{"formula": "LaSbS", "sg": "P2₁/m", "case": "(001) surface plane", "xc": "r²SCAN+rVV10", "work function [eV]": 4.5}
{"formula": "Ni₂Pd₄In", "sg": "Cmmm", "case": "(110) surface plane", "xc": "DFT-PBEsol", "work function [eV]": 4.8}